## orthorhombic Sc<sub>3</sub>AlO (Cmmm)
PBEsol results
bulk modulus: 103 GPa

## tetragonal Mn<sub>4</sub>Co<sub>3</sub>Ni (P4/mmm)
MACE-MPA-0 (machine-learned potential) results
bulk modulus: 170 GPa

## orthorhombic BeCd<sub>3</sub>Se<sub>2</sub>Te<sub>2</sub> (Pmm2)
PBEsol results
bulk modulus: 51 GPa

## trigonal InGa<sub>3</sub>PSb<sub>3</sub> (P3m1)
rVV10+SOC results
bulk modulus: 45 GPa

## orthorhombic V<sub>6</sub>Mo<sub>3</sub>AlZn<sub>2</sub> (Immm)
PBEsol results
bulk modulus: 197 GPa

## defect chalcopyrite MgGa<sub>2</sub>Se<sub>4</sub>
PBEsol results
bulk modulus: 36 GPa

## triclinic AlPO<sub>3</sub>Se (P1)
PBEsol results
bulk modulus: 24 GPa

## LiCuInAlTe2S2 (P1)
PBEsol results
bulk modulus: 48 GPa

## TaMoCN (R3m)
PET-OMAD-S (machine-learned potential) results
bulk modulus: 288 GPa

## orthorhombic GeSi<sub>7</sub> (Cmm2)
PET-OMAD-S (machine-learned potential) results
bulk modulus: 79 GPa

## tetragonal B<sub>4</sub>P<sub>2</sub>AsSb (P-4m2)
GFN1-xTB (tight binding) results
bulk modulus: 148 GPa

## cubic Ru<sub>2</sub>CuAl (Fm-3m)
PBEsol results
bulk modulus: 230 GPa

## monoclinic Cs<sub>3</sub>RbAu<sub>2</sub>P<sub>2</sub> (Pm)
PBEsol results
bulk modulus: 20 GPa

## tetragonal Cs<sub>2</sub>MgI<sub>2</sub>Br<sub>2</sub> (I4/mmm)
PET-OMAD-S (machine-learned potential) results
bulk modulus: 14 GPa

## rhombohedral In<sub>2</sub>Ga<sub>5</sub>P<sub>7</sub> (R3m)
PET-OMAD-S (machine-learned potential) results
bulk modulus: 73 GPa

## cubic Y<sub>3</sub>ScPt<sub>4</sub>Sb<sub>4</sub> (P-43m)
PET-OMAD-S (machine-learned potential) results
bulk modulus: 105 GPa

## tetragonal CaZnSiTe<sub>4</sub> (I-4)
PBEsol results
bulk modulus: 18 GPa

## SnC2N2Se2 (P-1)
rVV10 results
bulk modulus: 18 GPa

## cubic CaIr<sub>3</sub>B (Pm-3m)
HSE06 results
bulk modulus: 219 GPa

## tetragonal ScTiO (P4/nmm)
MACE-MPA-0 (machine-learned potential) results
bulk modulus: 121 GPa

## tetragonal CaAlAs (I4/mmm)
PET-OMAD-S (machine-learned potential) results
remark: doubtful: the cell is unstable against strain in DFT
bulk modulus: 55 GPa

## tetragonal Pb<sub>2</sub>Fe<sub>2</sub>OS<sub>2</sub>F<sub>2</sub> (I4/mmm)
PBEsol results
bulk modulus: 77 GPa

## monoclinic Y<sub>4</sub>S<sub>4</sub>TeSe (C2/m)
PBEsol results
bulk modulus: 52 GPa

## monoclinic AgHg<sub>2</sub>InSe<sub>2</sub>S<sub>2</sub> (Cm)
PBEsol results
bulk modulus: 49 GPa